Calculated properties

Within GGA-PBE, the (11-20) face of InGaAl2P4 [R3m, rhombohedral] (film 7.9 angstroms in thickness) is found to have an electron affinity of 4.3 eV.
Within rev-vdW-DF2, a two-dimensional (2D) nanosheet of r-boron nitride (2L) (remark: doubtful) is found to have an electron affinity of 1.7 eV. In experiments on BN (cubic, F-43m), the electron affinity is -0.3 eV.